DFT results

compound & symmetry & theory & calculated min. direct gap [eV] \\
\hline
orthorhombic Ba₃S₄Zn & Cmc2₁ & DFT-HSE06 & 3.33 \\
tetragonal Ce₂N₂Te & I4/mmm & DFT-r2SCAN & 0.80 \\